Relaxed structures from a DFT study of Sr on Hf's site next to interstitial H in HfO2 (Pca21)

They can include metastable forms, forms that only their symmetry keeps from distorting, and reference structures, such as a clean host or a free molecule. Many lattices were held, and may come from another functional. Learned potentials proposed many of the starting structures, and made any amorphous part.

A supercell with the defect (1 H, 31 Hf, 64 O and 1 Sr atoms, charge -3), relaxed in r2SCAN:
97
Lattice="10.4922 0 0 0 5.0301 10.1176 5.2461 -10.0602 0" pbc="T T T"
Hf 8.085 -6.209 0.003
Hf 13.294 -6.19 0.001
Hf 2.806 -1.148 0.042
O 6.619 -0.251 1.246
O 9.284 0.18 1.24
O 6.649 -5.243 1.275
O 11.908 -5.226 1.272
O 4.024 -4.819 1.278
O 9.293 -4.844 1.252
O 1.383 -0.188 1.282
O 4.015 0.224 1.283
O 11.176 -7.908 1.706
O 8.563 -7.185 1.841
O 13.855 -7.217 1.752
O 11.174 -2.884 1.837
O 5.921 -7.895 1.85
O 5.936 -2.931 1.91
O 8.556 -2.153 1.866
O 3.226 -2.113 1.979
Hf 7.698 1.143 2.417
Hf 10.347 -6.223 2.525
Hf 7.693 -3.868 2.537
Hf 5.047 -1.219 2.477
Hf 10.322 -1.183 2.532
Hf 2.439 1.185 2.53
Hf 5.036 -6.185 2.558
Hf 12.936 -3.882 2.594
O 6.486 -0.234 3.749
O 6.447 -5.236 3.808
O 11.654 -5.203 3.802
O 3.811 -4.867 3.825
O 9.087 -4.858 3.752
O 1.214 -0.196 3.792
O 3.838 0.181 3.766
O 9.075 0.196 3.764
O 12.379 -7.823 3.986
O 7.124 -7.889 4.321
O 9.765 -7.226 4.3
O 14.984 -7.211 4.412
O 7.189 -2.901 4.395
O 12.401 -2.837 4.366
O 4.571 -2.163 4.372
O 9.798 -2.142 4.376
Hf 5.475 1.144 4.939
Hf 2.813 -1.164 5.033
Hf 8.047 -6.195 5.053
Hf 5.394 -3.888 5.078
Hf 10.654 -3.862 5.105
Hf 8.04 -1.182 5.057
Hf 10.651 1.162 5.053
Hf 13.174 -6.391 5.224
O 9.15 -4.717 6.243
O 6.497 2.332 6.242
O 6.631 -5.253 6.33
O 12.025 -5.03 6.25
O 14.56 -4.869 6.345
O 6.592 -0.219 6.304
O 11.891 -0.209 6.304
O 4.058 0.237 6.288
O 9.225 0.211 6.294
O 3.198 2.773 6.749
O 5.943 -2.885 6.913
O 11.178 -2.835 6.925
O 3.348 -2.123 6.858
O 8.539 -2.114 6.917
O 11.143 2.107 6.897
O 8.628 2.897 7.087
Hf 15.625 -6.196 7.608
Hf 7.734 -3.884 7.583
Hf 12.998 -3.832 7.595
Hf 5.094 -1.143 7.575
Hf 10.301 -1.135 7.585
Hf 2.443 1.154 7.563
Hf 7.573 1.17 7.643
Sr 5.18 3.688 7.622
H 5.606 1.422 8.095
O 14.438 -4.786 8.849
O 9.125 0.245 8.844
O 6.516 -5.224 8.861
O 11.914 -5.136 8.916
O 9.071 -4.778 8.916
O 6.594 -0.378 8.881
O 11.71 -0.189 8.853
O 3.828 0.164 8.851
O 12.426 -2.807 9.392
O 4.569 -2.149 9.395
O 9.808 -2.145 9.393
O 1.951 2.17 9.393
O 7.207 -2.907 9.482
O 7.241 2.139 9.505
O 9.865 2.92 9.496
O 4.543 2.895 9.846
Hf 10.67 -3.89 10.057
Hf 5.454 -3.832 10.106
Hf 5.448 1.141 10.078
Hf 10.681 1.177 10.114
Hf 8.092 3.89 10.095

A supercell with the defect (1 H, 31 Hf, 64 O and 1 Sr atoms, charge -3), relaxed in HSE06:
97
Lattice="10.4922 0 0 0 5.0301 10.1176 5.2461 -10.0602 0" pbc="T T T"
Hf 8.083 -6.212 0.007
Hf 13.295 -6.193 0.007
Hf 10.68 -3.848 0.001
Hf 2.809 -1.152 0.049
O 9.293 0.174 1.246
O 6.666 -5.229 1.281
O 11.921 -5.214 1.273
O 9.306 -4.854 1.251
O 4.039 -4.832 1.279
O 1.394 -0.176 1.287
O 6.631 -0.238 1.256
O 4.029 0.211 1.289
O 11.187 -7.895 1.697
O 13.862 -7.226 1.744
O 5.93 -7.883 1.838
O 8.572 -7.199 1.826
O 11.182 -2.87 1.822
O 5.943 -2.915 1.892
O 8.564 -2.163 1.853
O 3.237 -2.122 1.971
Hf 7.699 1.15 2.431
Hf 10.344 -6.223 2.53
Hf 7.689 -3.861 2.544
Hf 5.048 -1.22 2.491
Hf 10.32 -1.186 2.538
Hf 2.44 1.189 2.536
Hf 5.036 -6.189 2.565
Hf 12.934 -3.878 2.601
O 6.429 -5.223 3.813
O 11.632 -5.183 3.797
O 3.796 -4.879 3.827
O 9.066 -4.874 3.751
O 1.201 -0.187 3.797
O 6.471 -0.218 3.762
O 3.823 0.172 3.773
O 9.062 0.184 3.768
O 12.371 -7.81 3.986
O 7.116 -7.878 4.308
O 9.759 -7.236 4.287
O 14.978 -7.225 4.398
O 7.179 -2.889 4.384
O 12.394 -2.827 4.355
O 4.563 -2.174 4.364
O 9.787 -2.155 4.362
Hf 2.813 -1.169 5.042
Hf 5.469 1.151 4.954
Hf 8.044 -6.198 5.059
Hf 5.393 -3.885 5.088
Hf 10.653 -3.858 5.112
Hf 8.042 -1.186 5.067
Hf 10.653 1.165 5.061
Hf 13.18 -6.395 5.231
O 12.037 -5.024 6.248
O 9.155 -4.724 6.244
O 6.497 2.336 6.246
O 6.641 -5.249 6.337
O 6.605 -0.213 6.315
O 11.907 -0.199 6.309
O 4.071 0.22 6.291
O 9.246 0.193 6.294
O 14.572 -4.878 6.35
O 3.217 2.755 6.732
O 3.36 -2.137 6.848
O 5.953 -2.878 6.903
O 11.187 -2.826 6.911
O 8.549 -2.125 6.907
O 11.157 2.119 6.884
O 8.643 2.88 7.062
Hf 15.625 -6.2 7.614
Hf 7.738 -3.884 7.59
Hf 12.999 -3.83 7.601
Hf 5.099 -1.146 7.582
Hf 10.304 -1.14 7.594
Hf 2.445 1.16 7.57
Sr 5.182 3.691 7.63
Hf 7.57 1.174 7.65
H 5.599 1.411 8.088
O 9.114 0.236 8.845
O 6.509 -5.216 8.865
O 11.909 -5.124 8.925
O 9.064 -4.782 8.925
O 14.43 -4.794 8.853
O 6.588 -0.371 8.892
O 11.699 -0.177 8.855
O 3.82 0.153 8.852
O 12.418 -2.792 9.377
O 4.563 -2.16 9.385
O 9.801 -2.152 9.384
O 1.939 2.183 9.378
O 7.2 -2.898 9.469
O 7.228 2.159 9.485
O 9.852 2.911 9.483
O 4.522 2.875 9.823
Hf 10.67 -3.884 10.067
Hf 5.456 -3.829 10.111
Hf 5.448 1.146 10.08
Hf 8.091 3.894 10.104

A supercell with the defect (1 H, 31 Hf, 64 O and 1 Sr atoms, charge -3), relaxed in PBEsol:
97
Lattice="10.4922 0 0 0 5.0301 10.1176 5.2461 -10.0602 0" pbc="T T T"
Hf 8.091 -6.208 0.002
Hf 13.295 -6.191 0.001
Hf 2.806 -1.148 0.042
O 6.616 -0.253 1.247
O 9.285 0.181 1.244
O 6.649 -5.246 1.28
O 11.906 -5.227 1.277
O 4.023 -4.817 1.284
O 9.292 -4.843 1.258
O 1.382 -0.189 1.287
O 4.015 0.225 1.287
O 11.177 -7.91 1.707
O 5.921 -7.895 1.848
O 8.566 -7.184 1.839
O 13.855 -7.216 1.753
O 11.175 -2.886 1.835
O 5.937 -2.931 1.901
O 8.556 -2.153 1.861
O 3.225 -2.112 1.976
Hf 7.696 1.14 2.414
Hf 10.347 -6.222 2.525
Hf 7.692 -3.869 2.536
Hf 5.045 -1.219 2.476
Hf 10.321 -1.183 2.53
Hf 2.438 1.185 2.528
Hf 5.035 -6.184 2.559
Hf 12.936 -3.884 2.593
O 6.489 -0.236 3.75
O 6.45 -5.236 3.813
O 11.658 -5.208 3.808
O 3.813 -4.864 3.833
O 9.092 -4.855 3.758
O 1.216 -0.197 3.796
O 3.84 0.184 3.77
O 9.076 0.198 3.768
O 12.377 -7.828 3.991
O 7.123 -7.889 4.319
O 9.764 -7.225 4.299
O 14.984 -7.209 4.408
O 7.188 -2.902 4.391
O 12.401 -2.839 4.364
O 4.571 -2.161 4.368
O 9.798 -2.141 4.372
Hf 5.478 1.144 4.936
Hf 2.814 -1.163 5.03
Hf 8.05 -6.192 5.051
Hf 5.395 -3.887 5.077
Hf 10.656 -3.865 5.104
Hf 8.044 -1.181 5.055
Hf 10.652 1.162 5.051
Hf 13.175 -6.392 5.227
O 9.151 -4.718 6.25
O 6.495 2.338 6.247
O 6.631 -5.252 6.335
O 12.022 -5.032 6.256
O 6.591 -0.216 6.304
O 11.89 -0.21 6.308
O 4.056 0.241 6.291
O 9.224 0.212 6.299
O 14.559 -4.867 6.352
O 3.201 2.776 6.747
O 5.943 -2.881 6.91
O 11.181 -2.835 6.923
O 3.349 -2.12 6.855
O 8.54 -2.113 6.913
O 11.144 2.108 6.893
O 8.63 2.895 7.082
Hf 15.625 -6.195 7.607
Hf 7.732 -3.883 7.582
Hf 12.998 -3.83 7.593
Hf 5.093 -1.135 7.573
Hf 10.301 -1.133 7.582
Hf 2.442 1.156 7.561
Hf 7.572 1.168 7.64
Sr 5.178 3.688 7.626
H 5.595 1.408 8.079
O 9.127 0.246 8.85
O 6.515 -5.223 8.866
O 11.912 -5.137 8.917
O 9.07 -4.779 8.92
O 14.436 -4.786 8.853
O 6.596 -0.38 8.885
O 11.712 -0.192 8.858
O 3.828 0.167 8.857
O 12.424 -2.809 9.392
O 4.567 -2.146 9.393
O 9.809 -2.146 9.39
O 1.948 2.171 9.388
O 7.209 -2.906 9.48
O 7.235 2.142 9.493
O 9.864 2.919 9.492
O 4.538 2.889 9.838
Hf 10.671 -3.892 10.055
Hf 5.455 -3.831 10.104
Hf 5.45 1.136 10.077
Hf 10.683 1.176 10.113
Hf 8.093 3.89 10.092

A supercell with the defect (1 H, 31 Hf, 64 O and 1 Sr atoms, charge -3), relaxed in RPBE:
97
Lattice="10.4922 0 0 0 5.0301 10.1176 5.2461 -10.0602 0" pbc="T T T"
Hf 2.806 -1.145 0.031
O 6.603 -0.271 1.227
O 9.273 0.189 1.229
O 6.628 -5.265 1.265
O 11.892 -5.243 1.269
O 4.003 -4.801 1.272
O 9.277 -4.829 1.25
O 1.369 -0.204 1.272
O 3.997 0.245 1.271
O 11.158 -7.929 1.718
O 13.844 -7.202 1.763
O 5.904 -7.914 1.872
O 8.548 -7.162 1.865
O 5.917 -2.961 1.943
O 11.157 -2.908 1.861
O 8.538 -2.135 1.888
O 3.205 -2.095 1.994
Hf 7.694 1.136 2.395
Hf 5.034 -6.18 2.549
Hf 10.35 -6.224 2.521
Hf 7.696 -3.876 2.527
Hf 5.044 -1.221 2.458
Hf 10.322 -1.183 2.522
Hf 2.437 1.183 2.519
Hf 12.937 -3.886 2.585
O 6.506 -0.256 3.73
O 6.471 -5.256 3.8
O 11.684 -5.231 3.807
O 3.833 -4.848 3.82
O 9.116 -4.835 3.753
O 1.231 -0.21 3.783
O 3.857 0.195 3.754
O 9.091 0.216 3.755
O 12.39 -7.841 3.987
O 9.776 -7.212 4.32
O 1.892 2.152 4.344
O 14.995 -7.188 4.437
O 7.208 -2.922 4.414
O 12.418 -2.855 4.385
O 4.588 -2.14 4.389
O 9.818 -2.118 4.399
Hf 5.484 1.135 4.918
Hf 8.052 -6.193 5.047
Hf 2.815 -1.159 5.02
Hf 8.042 -1.179 5.042
Hf 10.647 1.16 5.041
Hf 5.397 -3.89 5.062
Hf 10.655 -3.867 5.097
Hf 13.167 -6.387 5.221
O 9.147 -4.713 6.244
O 6.493 2.331 6.241
O 6.617 -5.259 6.319
O 12.002 -5.042 6.255
O 14.541 -4.855 6.335
O 6.576 -0.226 6.288
O 11.872 -0.223 6.295
O 9.197 0.237 6.291
O 4.044 0.268 6.282
O 3.172 2.806 6.783
O 5.924 -2.898 6.93
O 11.163 -2.851 6.948
O 3.327 -2.098 6.875
O 8.522 -2.096 6.93
O 11.119 2.088 6.92
O 8.601 2.925 7.131
Hf 15.624 -6.192 7.598
Hf 7.732 -3.883 7.572
Hf 12.995 -3.834 7.583
Hf 5.089 -1.137 7.563
Hf 10.297 -1.129 7.571
Hf 2.44 1.153 7.552
Hf 7.573 1.167 7.638
Sr 5.175 3.673 7.615
H 5.609 1.431 8.096
O 14.448 -4.77 8.84
O 11.724 -0.209 8.847
O 3.838 0.183 8.847
O 9.141 0.259 8.84
O 6.527 -5.236 8.852
O 11.917 -5.161 8.896
O 9.082 -4.779 8.897
O 6.603 -0.39 8.864
O 12.442 -2.835 9.416
O 4.582 -2.128 9.411
O 9.823 -2.133 9.406
O 1.974 2.149 9.416
O 7.225 -2.923 9.504
O 7.261 2.105 9.539
O 9.89 2.937 9.519
O 4.578 2.925 9.876
Hf 10.67 -3.9 10.038
Hf 5.453 -3.832 10.098
Hf 8.091 -1.178 10.115
Hf 13.294 -1.158 10.108
Hf 5.445 1.137 10.074
Hf 10.685 1.172 10.107
Hf 8.093 3.883 10.079
